| compound | symmetry | method | remark | mixing enthalpy with respect to I422 RhAuPb4 and I422 RhLiPb4 [meV per atom] |
|---|---|---|---|---|
| Rh2LiAuPb8 intermetallic | P422 | PBE | doubtful: it includes the strain energy of another functional's geometry | 3.193 |